Computed values

SiC (space group P3m1, #156) was studied in r²SCAN, where its shear modulus G equals 202 GPa, its Young's modulus (Y) equals 468 GPa, its Poisson's ratio equals 0.16, its theoretical density equals 3.22 g/cm³, its bulk modulus under hydrostatic loading equals 228 GPa and its universal anisotropy equals 0.26. In the lab, SiC (2H wurtzite, P63mc) shows a density of 3.2 g/cm³ (single crystal, X-ray density, X-ray diffraction). In the lab, SiC (6H, P63mc) shows a Poisson's ratio of 0.17. In the lab, SiC (phase not stated) shows a shear modulus of 186 GPa and a Young's modulus of 410 GPa (ceramic, sintered). In the lab, SiC (β (cubic), F-43m) shows a bulk modulus of 210 GPa.
Within r²SCAN, full-Heusler ScPd2Sn is found to have an E_form of -0.89 eV/atom.
Mo2Al8Si (space group C2/m, #12) was studied in r²SCAN, where its CIE L* equals 77, its a* value equals -1, its yellowness (b*) equals -2 and its C* (CIELAB color) equals 2.
Within r²SCAN, Dy2HgO4 (space group C2/m, #12) is found to have an electron effective mass of 1.20 m0.
Within r²SCAN, HfCuIn (space group Cmcm, #63) is found to have a ħω_p of 3.91 eV, an rms electron group velocity at EF of 4.96 ×10⁵ m/s, a resistivity–mean free path product (ρλ) of 17.2 ×10⁻¹⁶ Ω m², a minimum plasma frequency of 3.11 eV, a max. plasma freq. of 4.46 eV and a ρλ product along the best axis of 13.2 ×10⁻¹⁶ Ω m².
Ni2Ir (space group Cm, #8) was studied in r²SCAN, where its ħω_p equals 4.50 eV, its rms electron group velocity at EF equals 2.89 ×10⁵ m/s, its resistivity–mean free path product (ρλ) equals 9.16 ×10⁻¹⁶ Ω m², its minimum plasma frequency equals 3.19 eV, its max. plasma freq. equals 5.50 eV and its ρλ product along the best axis equals 6.37 ×10⁻¹⁶ Ω m².
Within r²SCAN, LiScNiSn (space group F-43m, #216) is found to have an E_above_hull of 0.0 meV/atom, an atomisation energy per atom of 4.01 eV/atom, a theoretical density of 6.12 g/cm³ and a ΔHf (incl. SOC) of -0.626 eV/atom.
Sc2CrGaC (space group P4/mmm, #123) was studied in r²SCAN, where its ħω_p equals 3.32 eV, its rms electron group velocity at EF equals 3.91 ×10⁵ m/s, its resistivity–mean free path product (ρλ) equals 18.6 ×10⁻¹⁶ Ω m², its minimum plasma frequency equals 3.00 eV, its max. plasma freq. equals 3.47 eV and its ρλ product along the best axis equals 18.1 ×10⁻¹⁶ Ω m².